Calculated properties

compound; symmetry; method; compression modulus [GPa]
LiZr2RhIrCuSn2; P3m1; r2SCAN+rVV10; 134
BeB4S7; C2; r²SCAN; 95
Gd2YH3O3; Imm2; r²SCAN; 129
BeCl2; P-4m2; r2SCAN+rVV10; 26
HfBeSi; P63/mmc; r²SCAN; 153
VO (vanadium monoxide); P63/mmc; r²SCAN; 190
KCdAs; P63/mmc; r2SCAN+rVV10; 31
PbCuOTe; P4/nmm; r²SCAN; 27
SrCuPt2O6; Cmmm; r2SCAN+U; 186
NaCaGa3P4; Pmm2; r²SCAN; 70
HfP2S6; R3; r2SCAN+rVV10; 22
Tl2NiMnO6; R3; r2SCAN+U; 148
Ca5In2P6; Pbam; r²SCAN; 58
MgTaVRhIr2Sb3; Cm; r²SCAN; 158
CeCmO4; I41/amd; r²SCAN; 184
Mg2SeS; R3m; r²SCAN; 54